Computed values

Formula	Symmetry	System	Theory	Result	experiment
rhombohedral scandium(III) oxide	No. 167	no spin	DFT-r2SCAN	ρ_calc 3.92 g/cm³; energy of cohesion 7.14 eV atom⁻¹	Sc2O3 (Ia-3): cohesive energy 7.07 eV per atom (heats of formation); Sc2O3 (cubic, Ia-3): density 3860 kg/m³
trigonal Sr6Ru3O14	No. 143	-	DFT-r2SCAN	ρ_calc 4.90 g/cm³; decomposition energy (negative if stable) 99 meV per atom; energy of cohesion 5.19 eV atom⁻¹	-
Ir7In	Fm-3m	-	DFT-r2SCAN	ρ_calc 20.56 g/cm³; decomposition energy (negative if stable) 62 meV per atom; energy of cohesion 6.52 eV atom⁻¹; density of states at the Fermi energy 0.65 per eV per atom	-
ZrNiAl-type LaPtSn	-	-	r2SCAN+rVV10	ρ_calc 10.63 g/cm³; decomposition energy (negative if stable) -77 meV per atom; energy of cohesion 5.78 eV atom⁻¹; density of states at the Fermi energy 0.26 per eV per atom	-
tetragonal ZnBeTe2	No. 115	-	r2SCAN+rVV10	ρ_calc 5.41 g/cm³; decomposition energy (negative if stable) 18 meV per atom; energy of cohesion 3.11 eV atom⁻¹	-
tetragonal TaFe2B2	No. 127	-	DFT-r2SCAN	ρ_calc 10.22 g/cm³; decomposition energy (negative if stable) 419 meV per atom; energy of cohesion 6.01 eV atom⁻¹; density of states at the Fermi energy 0.25 per eV per atom	-
orthorhombic Tb4Mg2Pd4H	No. 38	no spin	DFT-r2SCAN	ρ_calc 8.19 g/cm³; density of states at the Fermi energy 0.698 per eV per atom	-
orthorhombic ScOsB2	No. 62	-	DFT-r2SCAN	ρ_calc 9.47 g/cm³; decomposition energy (negative if stable) -22 meV per atom; energy of cohesion 6.87 eV atom⁻¹; density of states at the Fermi energy 0.32 per eV per atom	-
tetragonal Gd2HgS4	No. 122	-	DFT-r2SCAN	ρ_calc 6.01 g/cm³; decomposition energy (negative if stable) 61 meV per atom; energy of cohesion 4.59 eV atom⁻¹	-
monoclinic Mg2Ge2As3P	No. 5	-	DFT-r2SCAN	ρ_calc 3.89 g/cm³; decomposition energy (negative if stable) 12 meV per atom; energy of cohesion 3.26 eV atom⁻¹	-
Zn2Ta2VO8	C2/c	-	r2SCAN+rVV10	ρ_calc 7.67 g/cm³; decomposition energy (negative if stable) 41 meV per atom; energy of cohesion 6.23 eV atom⁻¹	-
trigonal La3N2	No. 164	-	r2SCAN+rVV10	ρ_calc 6.42 g/cm³; decomposition energy (negative if stable) 3 meV per atom; energy of cohesion 5.75 eV atom⁻¹; density of states at the Fermi energy 0.47 per eV per atom	-
triclinic Ca32Ti7NbN32	No. 1	-	r2SCANh	ρ_calc 3.16 g/cm³; decomposition energy (negative if stable) 1 meV per atom	-
monoclinic ScSbS3	No. 12	-	optB86b-vdW	ρ_calc 3.81 g/cm³	-
hexagonal LaGa2	No. 191	-	DFT-r2SCAN	ρ_calc 6.44 g/cm³; decomposition energy (negative if stable) -73 meV per atom; energy of cohesion 4.02 eV atom⁻¹; density of states at the Fermi energy 0.45 per eV per atom	-
beta′-lithium nickel phosphate	-	-	r2SCAN+U	ρ_calc 3.99 g/cm³; decomposition energy (negative if stable) -13 meV per atom	-
rhombohedral Ti3Bi2	No. 166	-	DFT-r2SCAN	ρ_calc 8.65 g/cm³; decomposition energy (negative if stable) 20 meV per atom; energy of cohesion 3.96 eV atom⁻¹; density of states at the Fermi energy 0.52 per eV per atom	-
tetragonal TiSi15S32	No. 82	-	B3LYP	ρ_calc 2.13 g/cm³; decomposition energy (negative if stable) 80 meV per atom	-
InNb3O9	P21	-	DFT-r2SCAN	ρ_calc 5.66 g/cm³; decomposition energy (negative if stable) 58 meV per atom; energy of cohesion 6.29 eV atom⁻¹	-
trigonal Li3ScO3	No. 162	-	DFT-r2SCAN	ρ_calc 2.84 g/cm³; decomposition energy (negative if stable) 101 meV per atom; energy of cohesion 5.07 eV atom⁻¹	-
AgMgGaTe3	Cc	-	r2SCAN+rVV10	ρ_calc 5.18 g/cm³; decomposition energy (negative if stable) 24 meV per atom; energy of cohesion 3.11 eV atom⁻¹	-
tetragonal Nb4FeP	No. 97	-	DFT-r2SCAN	ρ_calc 8.03 g/cm³; decomposition energy (negative if stable) 5 meV per atom; energy of cohesion 6.12 eV atom⁻¹; density of states at the Fermi energy 0.68 per eV per atom	-
Y2Si3O3N4	P-421m	-	DFT-r2SCAN	ρ_calc 4.30 g/cm³; decomposition energy (negative if stable) 26 meV per atom; energy of cohesion 6.50 eV atom⁻¹	-
monoclinic CaNiGe2O6	No. 15	-	r2SCAN+U	ρ_calc 4.79 g/cm³; decomposition energy (negative if stable) 6 meV per atom	-
tetragonal Sr2Au2Hg	No. 127	-	r2SCAN+rVV10	ρ_calc 9.36 g/cm³; decomposition energy (negative if stable) 16 meV per atom; energy of cohesion 3.15 eV atom⁻¹; density of states at the Fermi energy 0.57 per eV per atom	-
orthorhombic Ni2AlGe3	No. 20	-	DFT-r2SCAN	ρ_calc 7.01 g/cm³; decomposition energy (negative if stable) 50 meV per atom; energy of cohesion 4.34 eV atom⁻¹; density of states at the Fermi energy 0.22 per eV per atom	-
tetragonal Li4IrO4	No. 87	-	DFT-r2SCAN	ρ_calc 5.03 g/cm³; decomposition energy (negative if stable) 24 meV per atom; energy of cohesion 4.44 eV atom⁻¹	-
rhombohedral MnGe2S4	No. 166	-	r2SCAN+rVV10	ρ_calc 4.15 g/cm³; decomposition energy (negative if stable) 81 meV per atom; energy of cohesion 3.91 eV atom⁻¹; density of states at the Fermi energy 0.19 per eV per atom	-
Sr4BiV6WO22	P1	-	DFT-r2SCAN	ρ_calc 4.91 g/cm³; decomposition energy (negative if stable) 72 meV per atom; energy of cohesion 5.89 eV atom⁻¹	-
monoclinic HZO	No. 4	-	DFT-r2SCAN	ρ_calc 7.92 g/cm³; decomposition energy (negative if stable) 0 meV per atom; energy of cohesion 7.67 eV atom⁻¹	-
tetragonal VNi47Ge16	No. 139	-	DFT-PBEsol	ρ_calc 9.36 g/cm³; decomposition energy (negative if stable) 9 meV per atom; density of states at the Fermi energy 0.46 per eV per atom	-
monoclinic Ag2HgSnTe2Se2	No. 5	-	r2SCAN+rVV10	ρ_calc 6.47 g/cm³; decomposition energy (negative if stable) 41 meV per atom; energy of cohesion 2.82 eV atom⁻¹	-